Calculated properties

HSE06 hybrid DFT predicts that Pb2TiNbO6 (space group P4/mmm) (-1% biaxial strain in the (001) plane) has a DOS within ~0.2 eV of E_F of 0.199 states/eV per atom, a strain energy of 3.164 meV/atom and a direction-averaged in-plane stress σ_ip (positive for tension) of -3.990 GPa.

SCAN+rVV10 gives Ru3Zn (space group P4/mmm, no. 123) a DOS within ~0.2 eV of E_F of 1.064 states/eV per atom and an average band velocity magnitude at E_F of 3.990 10⁵ m/s.

DFT-LDA gives ZrVCu2Ge4 (space group P4mm, no. 99) (lattice fixed to that of NbVCu2Ge4) a DOS within ~0.2 eV of E_F of 0.277 states/eV per atom.

AM05 gives Ba2FeLi (space group R3m, no. 160) (remark: not the ground state) a DOS within ~0.2 eV of E_F of 2.045 states/eV per atom, an average band velocity magnitude at E_F of 1.402 10⁵ m/s, an electron spin polarization in an energy window around E_F of -56.78 % and a maximum local spin moment of 2.908 Bohr magnetons.

r2SCAN meta-GGA gives CoNi2Ga (space group P4/mmm) a DOS within ~0.2 eV of E_F of 0.586 states/eV per atom, an average band velocity magnitude at E_F of 2.855 10⁵ m/s, an electron spin polarization in an energy window around E_F of -62.60 % and a maximum local spin moment of 1.790 Bohr magnetons.

OFR2 predicts that TaCu3 (space group Pm-3m, no. 221) has a DOS within ~0.2 eV of E_F of 1.474 states/eV per atom and an average band velocity magnitude at E_F of 2.420 10⁵ m/s.

r²SCAN+SOC gives CdHg2Cu2Te5 (space group R3m, no. 160) a DOS within ~0.2 eV of E_F of 0.484 states/eV per atom.

HSE06 hybrid DFT gives NiAg2 (space group I4/mmm, no. 139) a DOS within ~0.2 eV of E_F of 0.410 states/eV per atom, an average band velocity magnitude at E_F of 6.928 10⁵ m/s, a Voigt–Reuss–Hill shear modulus of 29.16 GPa, a polycrystalline Young's modulus (Hill) of 80.55 GPa, an elastic stiffness coefficient c11 of 147.2 GPa and an elastic stiffness coefficient c12 of 82.61 GPa.

MS2 predicts that Zr2TiAu (space group P4/mmm, no. 123) (+1.6% biaxial strain in (100), no Poisson relaxation) has a DOS within ~0.2 eV of E_F of 0.903 states/eV per atom and an average band velocity magnitude at E_F of 2.414 10⁵ m/s.

DFT-LDA gives MnCo2Sn (space group Fm-3m, no. 225) (-3% biaxial strain parallel to (001)) a DOS within ~0.2 eV of E_F of 0.568 states/eV per atom, an average band velocity magnitude at E_F of 3.529 10⁵ m/s, an electron spin polarization in an energy window around E_F of 7.49 %, a maximum local spin moment of 2.945 Bohr magnetons, a strain energy of 16.50 meV/atom and a direction-averaged in-plane stress σ_ip (positive for tension) of -5.769 GPa. Measurements on unstrained MnCo2Sn (L2_1, Fm-3m) find an ordered moment of 3.6 μB (for Mn).

DFT (PBEsol) gives Ag4SnIn (space group P4/mmm, no. 123) a DOS within ~0.2 eV of E_F of 0.267 states/eV per atom.

optB88-vdW gives ZrTa2Ru3 (space group P4/mmm, no. 123) a DOS within ~0.2 eV of E_F of 0.859 states/eV per atom.

DFT-LDA gives TiVB4 (space group Immm, no. 71) a DOS within ~0.2 eV of E_F of 0.313 states/eV per atom.

r2SCAN meta-GGA gives Sc2HfIr2 (space group P-3m1) (+1.5% uniaxial strain along [11-20]) a DOS within ~0.2 eV of E_F of 0.560 states/eV per atom, a strain energy of 1.989 meV/atom and a uniaxial normal stress (compression negative) of 2.106 GPa.

HSE06 hybrid DFT predicts that CaNiPN (space group P4/nmm, no. 129) has a DOS within ~0.2 eV of E_F of 0.281 states/eV per atom, a Voigt–Reuss–Hill shear modulus of 65.00 GPa, a polycrystalline Young's modulus (Hill) of 167.0 GPa, an elastic stiffness coefficient c11 of 206.2 GPa, an elastic stiffness coefficient c12 of 79.04 GPa and an elastic stiffness coefficient c13 of 80.16 GPa.

HSE03 predicts that ordered V2In0.5Al0.5C (space group P-6m2, no. 187) has a DOS within ~0.2 eV of E_F of 0.484 states/eV per atom.

rev-vdW-DF2 gives Ta7Mo (space group Cmmm, no. 65) (-0.8% biaxial strain parallel to (010)) a DOS within ~0.2 eV of E_F of 1.187 states/eV per atom.

rev-vdW-DF2 gives TiGe3 (space group I4/mmm, no. 139) (lattice fixed to that of TiGa3) a DOS within ~0.2 eV of E_F of 0.567 states/eV per atom and an average band velocity magnitude at E_F of 4.625 10⁵ m/s.

BEEF-vdW gives Na5Ge2 (space group R-3m) a DOS within ~0.2 eV of E_F of 0.285 states/eV per atom.

optB86b-vdW gives Sc2S (space group I4/mmm, no. 139) a DOS within ~0.2 eV of E_F of 0.787 states/eV per atom.

DFT-LDA gives C54 titanium digermanide (+1% biaxial strain in (001), no Poisson relaxation) a DOS within ~0.2 eV of E_F of 0.345 states/eV per atom, a strain energy of 2.480 meV/atom and a direction-averaged in-plane stress σ_ip (positive for tension) of 2.634 GPa.

MS-PBEl predicts that Zr2N (space group Pnnm, no. 58) has a DOS within ~0.2 eV of E_F of 0.477 states/eV per atom and an energy relative to the P42/mnm phase of 0.00 meV/atom.

r2SCAN meta-GGA gives IrRhHgGa (space group F-43m, no. 216) a DOS within ~0.2 eV of E_F of 0.336 states/eV per atom and an average band velocity magnitude at E_F of 6.594 10⁵ m/s.

DFT-LDA gives dinickel germanide (space group Pmmn, no. 59) a DOS within ~0.2 eV of E_F of 0.414 states/eV per atom.

r2SCAN meta-GGA gives VC2 (space group P6/mmm, no. 191) (lattice fixed to that of VB2) a DOS within ~0.2 eV of E_F of 0.726 states/eV per atom, an average band velocity magnitude at E_F of 4.773 10⁵ m/s, an electron spin polarization in an energy window around E_F of 43.58 % and a maximum local spin moment of 0.835 Bohr magnetons.

vdW-DF3-opt1 predicts that CoNi2Al3 (space group P-3m1, no. 164) has a DOS within ~0.2 eV of E_F of 0.635 states/eV per atom.

r2SCAN meta-GGA predicts that ZnAg (space group R-3m, no. 166) (lattice fixed to that of AuAg) has a DOS within ~0.2 eV of E_F of 0.278 states/eV per atom, an average band velocity magnitude at E_F of 12.68 10⁵ m/s, a direction-averaged ω_p of 8.850 eV, a Drude plasma frequency for light polarized in the basal plane of 8.735 eV, a bare c-axis plasma frequency ω_p,c of 9.076 eV and a direction-averaged ρλ of 8.912 10⁻¹⁶ Ω m².

MS2 gives SnNb2GaSb2 (space group P-4m2, no. 115) a DOS within ~0.2 eV of E_F of 0.397 states/eV per atom.

AM05 gives Rh2CdIn (space group P4/mmm) a DOS within ~0.2 eV of E_F of 0.361 states/eV per atom and an average band velocity magnitude at E_F of 5.567 10⁵ m/s.

HISS predicts that LaScNi2Sn2 (space group P-3m1, no. 164) has a DOS within ~0.2 eV of E_F of 0.296 states/eV per atom.

rev-vdW-DF2 predicts that TiP-type ZrAs (space group P63/mmc) (+1.8% shear strain between [11-20] and [0001]) has a DOS within ~0.2 eV of E_F of 0.321 states/eV per atom, a strain energy of 2.377 meV/atom and a shearing stress of 2.078 GPa.

rSCAN gives Cu2HgSnSe2Te2 (space group Fmm2, no. 42) a DOS within ~0.2 eV of E_F of 0.082 states/eV per atom.